Calculated properties

- LiB4Ge (Pmmm), neutral B vacancy (site 1 of 2), 24-atom cell: DFT-PBE mean outward shift of the defect site's first shell of neighbours 0.280 Å, largest shift of a host atom 0.486 Å
- GeSb<sub>2</sub>SeTe<sub>3</sub> (R3m, rhombohedral), atomically thin sheet, 1 ML: rev-vdW-DF2 computed band gap 0.3 eV